First-principles data

compound	symmetry	system	functional	result
Pd6 Ti1 Y1	Pmm2, orthorhombic	lattice fixed to that of YTiAu6	GGA-PBEsol	calculated bandgap 0.00 eV
Cd1 Pb6 Sn1 Te8	P2/m, monoclinic	-	HSE	calculated bandgap 0.68 eV
LiAg2TaSe4	P-42m	-	GGA-PBEsol	static k value 5.3
O6 Os1 Rh1 Sr2	R-3, rhombohedral	-	r²SCAN	maximum local spin moment 1.924 μB